First-principles data

Sr2Ga2Al (space group C2/m), (010) surface, 6.9 Å film by DFT (PBEsol) => surface energy γ 0.8 J m⁻²
rhombohedral LuScO2 (11-20) (space group R-3m, #166), film thickness 6.9 Å by r2SCAN meta-GGA => ⟨d_NN⟩ 2.046 Å, slab thickness d between the centres of the outermost atoms 5.215 Å, minimum distance between any two atoms 1.988 Å